Calculated properties

We ran r2SCAN+rVV10 on W2Mo2Te7Se (Pm) and found that its ρ is 8.405 g/cm³, its average nearest-neighbor distance is 2.675 Å, its a is 6.084 Å, its cell length b is 3.513 Å, its cell length c is 14.16 Å and its conventional-cell β is 90.00 deg. When HgPbS2 (P-4m2) is calculated with MS1 (remark: doubtful: the cell and its end members may not have kept one structure), the mixing enthalpy with respect to F4̄3m HgS and F4̄3m PbS is 29.93 meV atom⁻¹.